Simulation summary

According to HSE06 hybrid DFT, PbSn2PoTe2 (No. 139) has a minimum vertical separation between the two lowest conduction bands near the CBM (HSE06, up to 5 eV) of 0.28 eV.

At the TASK level, InGa2Al10Sb11As2 (C2) shows a calculated electronic band gap of 2.0 eV.

According to time-dependent r2SCAN, Si26C27P (F-43m) has a TDDFT principal electron energy-loss peak position of 22.6 eV.

At the r2SCAN meta-GGA level, Ca2Ta2O7 (Fd-3m) shows a mass density of 6.48 g/cm³, an energy above the convex hull of competing phases of 15 meV atom⁻¹ and an energy of cohesion of 6.95 eV/atom.

According to r2SCAN meta-GGA, ordered Ga0.2Al0.8N (No. 44) has a magnetic moment per atom of 0.0 μ_B/atom.

At the r2SCAN meta-GGA level, CoNiBe2 (No. 123) shows a formation enthalpy of -0.3 eV/atom.

At the GGA-PBEsol level, LiLaMg2 (F-43m) shows an electron-phonon-coupling-weighted log-average phonon energy of 11.2 meV and an electron–phonon coupling constant times mean square phonon energy of 48 meV².

At the Meep, on r2SCAN with the gap of HSE06 level, LiZnTiVN4 (Pc) shows an extinction ratio of the wire-grid polariser at a wavelength of 248 nm of 64.3 dB and a WGP transmittance at 248 nm of 41 %.

According to r2SCANh, Cs2LuGaO4 (No. 1) (remark: without LO-TO splitting) has a highest phonon wavenumber at q = 0 (without LO–TO splitting) of 831 cm-1.

At the r2SCAN meta-GGA level, Cu6Mn2S5 (No. 9) (temperature: 300) (remark: without scattering by spins) shows a r2SCAN Boltzmann-transport lattice thermal conductivity κ_l along the best-conducting direction at 300 K of 1.04 W m⁻¹ K⁻¹, a r2SCAN-BTE orientationally averaged lattice thermal conductivity at 300 K in the isotopically pure limit of 0.94 W m⁻¹ K⁻¹, an a-axis lattice thermal conductivity at 300 K (r2SCAN, phonon BTE) of 1.04 W m⁻¹ K⁻¹, a BTE-calculated b-direction phonon thermal conductivity κ_ph at 300 K in r2SCAN of 1.02 W m⁻¹ K⁻¹ and a phonon thermal conductivity along the c axis at 300 K from r2SCAN Boltzmann transport calculations of 0.75 W m⁻¹ K⁻¹.

According to r2SCAN meta-GGA, Gd2AsO2 (Cmce) has a magnetic moment per atom of 0.0 μ_B/atom.

At the r2SCAN+rVV10 level, LaAcO2Te(010) surface (No. 63) shows a surface energy per unit area of 0.9 J/m^2.

At the r2SCAN with the coupling to phonons level, Sc4GeS3 (P4/mmm) (spin-orbit: if heavy) shows an electronic heat capacity coefficient calculated with r2SCAN, after any correction for spin-orbit interaction of 12.21 mJ/(mol K²).

According to TASK, BCT-ZnO has a calculated TASK band gap indirectness (E_dir − E_g) of 0.00 eV.

According to r2SCAN meta-GGA, Ac2O3(021) surface (No. 63) has a surface energy per unit area of 0.7 J/m^2.

According to strained cells' levels (r2SCAN, without spin-orbit coupling), GeSbSe (Pnna) (temperature: 600, bands: hse06, carriers: electrons, doping: 19) has an electron deformation potential of 1.1 eV.

At the r2SCAN meta-GGA level, Mn2Si13C11N4 (No. 36) shows a calculated electronic band gap of 2.4 eV.

At the r2SCANh level, NaBi3O6 (R3) shows a calculated electronic band gap of 1.8 eV.

At the SCAN level, CaFe2O4-type BaLa2O4 shows a formation enthalpy of -3.5 eV/atom.

According to Boltzmann equation in PET-OMat, on a structure that the potential relaxed and DFT didn't, Mg4NiO5 (No. 164) (temperature: 300) has a MLIP-BTE ⟨κ_lat⟩ at 300 K of 14.79 W m⁻¹ K⁻¹, an average isotopically pure lattice thermal conductivity at 300 K (BTE, machine-learning potential) of 16.17 W m⁻¹ K⁻¹, an average phonon linewidth-to-frequency ratio at 300 K from the Boltzmann transport equation with a machine-learned interatomic potential of 1.24 %, a fractional contribution of the wave-like channel to κ_ph at T = 300 K from the BTE using a machine-learning potential (MLP) of 6.94 %, a τ_4ph⁻¹/τ_tot⁻¹ for heat-carrying phonons at T = 300 K (machine-learned potential, Boltzmann equation) of 8.9 % and a phonon mean free path at 50% cumulative lattice thermal conductivity at 300 K (BTE, machine-learning potential) of 12.6 nm.

At the GGA-PBEsol level, WC-type OsB shows an average volume per atom of 10 Å³ per atom.

According to r2SCAN+rVV10, Y4Sb3Te5 (No. 111) has a formation enthalpy of -1.3 eV/atom.

At the r2SCAN, of the electrons alone, at long wavelengths level, Li2LuScCO2 (P21/m) shows a double refraction of 1.005 and an index of refraction of 2.834.

According to r2SCAN+rVV10, BiSbS4 (No. 12) has a shear modulus μ of 18 GPa and an elastic modulus (E) of 46 GPa.